Task: estimate the MACE-MPA-0 (machine-learned potential) result for PdBaO3 in P63mc, hexagonal.
Answer: shear modulus (Hill average) 28.34 GPa, Young's modulus (Hill average) 73.76 GPa, elastic constant C11 105.1 GPa, elastic constant C12 40.29 GPa, elastic constant C13 27.94 GPa and elastic constant C33 160.2 GPa

Q: What does GGA-PBEsol give for Ca6La3SrK2 in I4mm, tetragonal?
A: The energy of formation is 0.15 eV per atom.